We ran PBEsol on monoclinic LaScNb₂O₈ (space group Cm) (remark: doubtful) and found that its conduction-band effective mass is 1.49 mₑ.
When trigonal Pd₂Ni₂SeSTe₂ (space group P3m1) (1 + 1 superlattice) is calculated with SevenNet-0 (machine-learned potential) (remark: doubtful: it relaxed to a cell whose proportions differ from the given one's by over 8%), the volume is 18.4 Å3/atom.
When PtRuNi2Ge4 (space group Pm) is calculated with PET-OMat-S (machine-learned potential), the bulk modulus B0 is 140 GPa.
When orthorhombic MoGeSi (space group Cmmm) is calculated with r2SCAN, the DOS near EF (about ±0.4 eV) is 0.141 states/eV per atom.
We ran r2SCAN on a sheet of MoTe2 and found that its electron affinity (EA) is 3.81 eV.
We ran r2SCAN on rhombohedral Fe₂Co₂PdPtNi₂ (space group R3m) (2 + 2 superlattice) and found that its DOS near EF (about ±0.4 eV) is 1.125 states/eV per atom, its spin polarization near EF is -72.55 % and its largest local magnetic moment (spin contribution) is 3.168 μ_B.
We ran PBE on monoclinic palladium(II) chloride (space group C2/c) (remark: doubtful: it includes the strain energy of another functional's geometry) and found that its formation energy from the elements is -0.47 eV/atom. When PdCl2 (phase not stated) is measured, the formation enthalpy is -172 kJ/mol.
We ran PET-OMAD-S (machine-learned potential) on In6As4SbP (space group P3m1) (1 + 1 superlattice) and found that its elastic stiffness coefficient c44 is 21.31 GPa.
We ran HSE06@PBE on Sr2SeS (space group P4/nmm) (4 + 4 superlattice) and found that its calculated band gap Eg is 3.18 eV.
When trigonal TaNbCN (space group P3m1) (3 + 3 superlattice) is calculated with PET-MAD-S 1.6 (machine-learned potential), the volume is 11.2 Å3/atom.
We ran revTPSS on a 2D slab of MoSeTe (remark: doubtful) and found that its electron affinity (EA) is 3.42 eV.
When orthorhombic iron monoboride (space group Pnma) is calculated with AM05, the total magnetic moment per atom is 0.55 μB per atom. Experimentally, it has a saturation moment per atom of 0.56 μB (extrapolated to 0 K).